First-principles data

1. RbCo3O6, (010) film, about 13 Å thick (on the ordered crystal's own axes): HSE06 N(E) within ~0.2 eV of EF 0.080 states/eV per atom, degree of spin polarisation around EF -100 %, max. atomic spin moment ms 2.139 μB
2. LiSr₂RuO₆ (lithium strontium ruthenium oxide) (I4/m, No. 87): LDA N(E) within ~0.2 eV of EF 0.549 states/eV per atom, max. atomic spin moment ms 0.001 μB
3. InGa₃Al₂AsSb₅ (P1, No. 1): MACE-MPA-0 (machine-learned potential) average volume per atom 29.6 Å³ per atom
4. FeIr4 (C2/m), Zn substituting for Fe, 1 in 6: HSE06 (remark: doubtful: it includes the strain energy of another functional's geometry) substitutional energy 0.27 eV
5. Pb₂Ti₃O₈ (lead titanium oxide) (C2/m, No. 12), (110) face, 5.3 Å slab: LDA+U electron affinity (EA) 2.81 eV
6. Cs2PdI2Br4 (I4/mmm), neutral I-on-Pd antisite, 36-atom cell: PBEsol+DMFT largest screened d-shell local moment in the paramagnetic phase 0.186 μB, max. d-shell μ_inst 0.907 μB
7. intermetallic Ca₄Pt₃Ag (R-3m, No. 166), neutral Ca-on-Pt antisite defect (Ca_Pt) (8-fold site), 32-atom host supercell: HSE06 N(E) within ~0.4 eV of EF 0.320 states/eV per atom
8. La3FeGa3Ge2 (P-62m), (10-10) surface, 6.2 Å film: PET-OMat-S (machine-learned potential) surface formation energy 0.78 J/m^2